Q: What does r2SCAN meta-GGA give for Gd on Hf's site in HfSiO4 in I41/amd?
A: The Bader charge on Gd for defect charge state q = -1 is 2.26 e.